Simulation summary

AlZr2NbO8 (I-4); HSE06@PBE; calculated band gap E_g: 4.96 eV
BaCO3 (0 0 1) (Pnma), 8.9 Å film; HSE06@PBE; calculated band gap E_g: 4.89 eV